With r2SCAN molecular dynamics, we obtain for the recoil ejection of HfCl3 from the surface of clean amorphous HfO₂ after addition of HCl at 5.0 nm⁻² (kick along the outward normal to the group HfCl3 as a whole with ligands that it shared with its neighbours, which has 3 Hf-O and 2 Cl-Hf bonds to the surface and whose Hf lies 2.27 Å below the highest atom, 1.19 nm² cell at 0 K) (remark: not checked against measurements; may be off, as the trajectory didn't conserve energy well; a weaker kick sends it skimming sideways, and might free it in the end; a learned potential made the glass; the threshold for a recoil of one of its atoms alone could be quite different) a threshold recoil energy (at which the Hf leaves as HfCl3(OH)) of 11.5 eV.